Task: estimate the transition-state theory on r²SCAN+rVV10 result for the reaction [C4H9S]* + Hf(NO3)4 → NO3* + [C4H9S]Hf(NO3)3 at a full inhibitor layer of butanethiol (bound by BuSH + OH* → C4H9S* + H2O; 3.3 per nm²), less one molecule per cell, on amorphous HfO2 surface bearing 6.7 OH groups per nm² (10 Pa gas pressure, 1.19 nm² cell) (remark: not checked against measurements; no saddle was found; one patch of a glass that a learned potential made; the products lie above the transition state; with estimated vibrations).
Answer: log10(net TOF / s⁻¹) at 150 °C, without competing reactions -9.5, log10(net TOF / s⁻¹) at 250 °C, without competing reactions -3.8 and log10(net TOF / s⁻¹) at 350 °C, without competing reactions -1.6